First-principles data

Within GGA-PBEsol, Ta3Se4 (P63/m, #176) is found to have a ΔE_f of -0.8 eV atom⁻¹.
Within GGA-PBEsol, Hf2CSe (R3m, #160) is found to have a ΔE_f of -1.2 eV atom⁻¹.